Simulation summary

Calculations on the (001) surface of ZrS₂ [Fd3̄m] (5.1 Å film) with HSE yield a surface energy of 0.49 J/m2. Calculations on Pt₃PdS₈ [R3̄m] with HSE06+D3 yield a volume of 19.7 Å³/atom. With LDA, we obtain for neutral Ru on the Al site (10-fold site) in RuPtAl₄ [R3̄m] (24-atom cell, from the pure elements) (remark: doubtful: it includes the strain energy of another functional's geometry) a formation energy of 1.80 eV. Calculations on the (001) surface of Y2PdGe [P21/m] (14.5 Å film) with GGA-PBEsol yield a surface energy of 1.33 J/m2. With r²SCAN, we obtain for Ge substituting for Al in AlSb [F-43m] (1 in 27) a calculated widest gap near the Fermi level of 0.512 eV and a calculated gap between filled and empty levels of 0.000 eV. In experiments on undoped AlSb (zincblende, F-43m), the band gap is 1.58 eV (300 K). Calculations on the (010) surface of Ca2PtAu [Amm2] (7.8 Å film) with HSE yield a work function of 3.02 eV. Calculations on a neutral Ta-on-Sn antisite in Ta3Sn [P4/mmm] (32-atom cell) with rVV10 yield a density of states within about 0.4 eV of the Fermi level of 0.713 states/eV per atom. Calculations on a neutral vacancy on the N sublattice (next to 3 Sc and 3 Ti) in Sc₃Ti₅N₈ [R3̄m] (32-atom cell, from the pure elements) with SOGGA11 (remark: doubtful: it includes the strain energy of another functional's geometry) yield a formation energy of 3.19 eV. Calculations on Mg₂Pb₂TeSSe₂ [P1̄] with r²SCAN (remark: doubtful) yield a mean electron effective mass of 0.38 m_e. With GGA-PBEsol, we obtain for Ba₂SrAu₆ [P6/mmm] a bulk modulus of 55 GPa. Calculations on Hf substituting for Y (next to 2 Al and 6 Zn) in Y4Zn3Al [Pmmm] (1 in 16) with r²SCAN yield a lattice constant a of 3.557 Å, a lattice constant b of 5.032 Å, a lattice constant c of 10.06 Å, a mean distance from the doped site to its 8 nearest neighbours of 2.922 Å and a change in volume per atom of -1.700 %. With GGA-PBEsol, we obtain for the (110) surface of MnFe₂PdNi₂ [P4/mmm] (5.5 Å film) a density of states within about 0.2 eV of the Fermi level of 0.889 states/eV per atom, a spin polarisation near the Fermi level of -49.31 % and a largest spin moment on one atom of 3.857 μB. Calculations on the (001) surface of CoPd₂ [Immm] (16.2 Å film) with BEEF-vdW yield a work function of 4.82 eV. Calculations on the (101) surface of Co₂Pt₃Cu [P4/mmm] (5.2 Å film) with HSE (remark: doubtful) yield a work function of 4.84 eV. With HSE, we obtain for Pb₄Cd₂Sn₂AsTe₇ [Cm] (far pair) (remark: doubtful: it includes the strain energy of another functional's geometry) an interaction energy of the pair (negative for attraction) of -0.024 eV. Calculations on Hg on the In site in La₂InGe₂ [P4/mbm] (1 in 6) with r²SCAN yield a substitution energy of 0.23 eV. Calculations on In substituting for Al (4-fold site) in CaPtAl4 [P21/m] (1 in 16) with GGA-PBEsol yield a density of states within about 0.4 eV of the Fermi level of 0.323 states/eV per atom. With MS-PBEl, we obtain for Ba3FeSn2O9 [P-3m1] (remark: doubtful: it includes the strain energy of another functional's geometry) a formation energy of -2.05 eV/atom. With TM, we obtain for InTeS₂ [R3̄m] (remark: doubtful: it includes the strain energy of another functional's geometry) a formation energy of -0.35 eV/atom. Calculations on MnRhCl6 [C2] with HSE (remark: doubtful) yield a calculated band gap of 1.17 eV. Calculations on In substituting for V in SrVSi2O7 [P21/m] (1 in 4) with PBEsol+U yield a net spin moment of the cell of 2 μB and a largest spin moment on one atom of 0.804 μB. Calculations on Lu on the Ba site (8-fold site) in Ba₃SiO₅ [I4/mcm] (1 in 12) with DD-r²SCANH yield a calculated widest gap near the Fermi level of 3.295 eV, a calculated gap between filled and empty levels of 2.284 eV, a net spin moment of the cell of 1 μB and a largest spin moment on one atom of 0.255 μB. With HISS, we obtain for SrCaNCl [R3m] a calculated band gap of 3.70 eV. Calculations on the (101) surface of YMn₂Ga₄ [I4/mmm] (8.0 Å film) with HSE yield a calculated band gap of 0.00 eV.